rev-vdW-DF2 predicts that CH<sub>2</sub>CCHC* dissociation to CH<sub>2</sub>CCC* + H* on the CoSi<sub>2</sub>(110) surface exposing both Co and Si has a C-H distance in the transition state (breaking bond) of 1.66 Å, a magnitude of the transition state's imaginary frequency (rigid slab) of 856 cm-1, a net Bader charge on the adsorbate in the transition state of -2.04 e and a zero-point correction to the forward barrier of -0.16 eV.

rev-vdW-DF2 predicts that the reaction Ru(PhEt)(chd)* → Ru(cyclo[CH2CHCHCHCHCH])(PhEt)* + H* on Ru(0001) precovered with 7.5 CO per nm² (1.59 nm² cell, PhEt: ethylbenzene, chd: 1,3-cyclohexadiene) has a C-H distance in the transition state (breaking bond) of 1.54 Å, a magnitude of the transition state's imaginary frequency (rigid slab) of 555 cm-1, a net Bader charge on the adsorbate in the transition state of 0.74 e and a zero-point correction to the forward barrier of -0.10 eV.